Simulation summary

Within r2SCAN on HSE06 geometries, W on Si's site in 4H-SiC [P63mc] (4H polytype, charge 0, spin 1, on the quasi-cubic site of Si, about C3v symmetry, nucleus: C with 3 Si at 1.86 to 1.87 Å and 1 W at 2.02 Å, 2.02 Å from the atom with the most spin, mean of 3 alike) is found to have a Voronoi spin population of the atom of 0.054 electrons.
MoCl* dissociation into Mo* and Cl* on O-precovered, Si-terminated tetragonal MoSi<sub>2</sub>(112) (12.1 O/nm²) (in-plane cell area 1.24 nm²) was studied in rev-vdW-DF2 (remark: this method missed its lab check on clean surfaces' barriers; the layer has a lower arrangement that the search missed; the saddle has no imaginary mode on a rigid slab; the surface itself rearranges; the layer rearranges into a higher form than its reference, and a lower one may exist; may include a further rebuilding of the surface), where its difference in gas-referenced transition-state energy between the covered and clean surfaces (covered − clean) equals 1.24 eV.